Computed values

* monoclinic Al2PdNiTa2 in C2/m: HSE06 hybrid DFT (remark: without LO-TO splitting) highest phonon wavenumber at q = 0 (without LO–TO splitting) 506 cm^-1